DFT results

monoclinic BiAg2PS4 (space group C2/m)
functional: PET-OMat-S+D3(BJ) (machine-learned potential)
lowest optical phonon at the zone centre (negative if imaginary): -260.1 cm⁻¹